Calculated properties

Formula	Symmetry	Case	Theory	Remark	Result
Ba3Ti2S7 (101)	#139	half a plane of S termination above TiS, S and Ba, from the bulk band edges	DFT (r2SCAN)	-	electron affinity 5.26 eV
layered perovskite Ca3Ti2O7	-	O(i) defect	r²SCAN with HSE06 band edges	-	unpaired electrons (charge +2) 0.00; unpaired electrons (charge +1) 1; unpaired electrons (charge 0) 0.00; unpaired electrons (charge -2) 0.00
HgCdSeS	#160	V(Hg) defect	DD-RSH-CAM	further charges may be stable	transition level above valence band (+2/0) 0.45 eV; transition level below conduction band (+2/0) 0.47 eV; transition level above valence band (0/-2) 0.61 eV; transition level below conduction band (0/-2) 0.30 eV
NaLaGa4S8	#70	Zr(La) defect, Wyckoff site 8a, x = 0.12, y = 0.12, z = 0.12	r²SCAN with HSE06 band edges	-	transition level above valence band (+1/0) 2.02 eV; transition level below conduction band (+1/0) 1.20 eV
SiS2	P21/c	Si vacancy	hybrid DFT (HSE06)	-	transition level above valence band (+2/0) 0.80 eV; transition level below conduction band (+2/0) 3.29 eV; transition level above valence band (0/-2) 2.72 eV; transition level below conduction band (0/-2) 1.36 eV
Hg2BeTe3	#36	Co(Hg) defect, at the chemical potential limit most favorable to the defect	r²SCAN+rVV10 with HSE06 band edges	-	formation energy with Fermi level at valence band top (charge 0) 0.44 eV; formation energy with Fermi level at valence band top (charge -1) 1.34 eV
Hf2Si0.75Ga0.25	I4/mcm	random alloy	DFT (r2SCAN)	-	formation energy -0.71 eV/atom
MgCdTeSe	#160	V(Cd) defect	r²SCAN+rVV10 with HSE06 band edges	further charges may be stable	transition level above valence band (-1/-2) 1.07 eV; transition level below conduction band (-1/-2) 0.76 eV